Simulation summary

compound  symmetry  theory  remark  formation energy [eV atom⁻¹]  experimental value
Hg₂MgTe₃  I4̄m2, no. 119  DFT (PBE)  -  -0.4  -
Ni₂LuGe₂  I4/mmm, no. 139  r2SCAN meta-GGA  -  -0.7  -
MgCu2-type Al₂Ca  -  optB88-vdW  -  -0.4  formation enthalpy -100 kJ/mol
Al₃Ag  Pm3̄m, no. 221  PET-OMAD-S (machine-learned potential)  -  0.0  -
B2 InRh  -  DFT (PBE)  -  -0.4  -
Nb₂CP MAX phase  -  SevenNet-l3i5 (machine-learned potential)  -  -0.8  -
ZrSiC₂  P3m1, no. 156  PET-MAD-S 1.6 (machine-learned potential)  -  -0.1  -
VHfB₂  P4/mmm, no. 123  SevenNet-0 (machine-learned potential)  -  -0.1  -
L11 PtCu  R-3m  DFT (PBE)  doubtful: it includes the strain energy of another functional's geometry  -0.2  -
Al₂GaPN₄  I4̄2m, no. 121  PET-OMat-S (machine-learned potential)  -  -0.6  -
Pd₂SrP₂  I4/mmm, no. 139  DFT-LDA  -  -0.9  -
TaCoNiAl  P4mm  DFT (PBEsol)  -  -0.4  -